When a free-standing (111) film of 5 cation layers cut from polar orthorhombic (Pca21) HfO2 (polar axis c, with 3 H2O taken up on each face per 45 Å² cell) is calculated with r2SCAN+rVV10 (remark: not checked against measurements; includes the effect of the field from its faces' net charge), the excess stress per surface in the direction of the 7.11 Å cell edge (positive values tensile) is -1.15 N/m, the surface excess stress per side of the slab, at right angles to the 7.11 Å cell axis (negative if compressive) is -0.14 N/m and the excess shear stress abs(σ$_{12}$) per slab surface (axis 1 along the 7.11 Å lattice vector) is 0.49 N/m.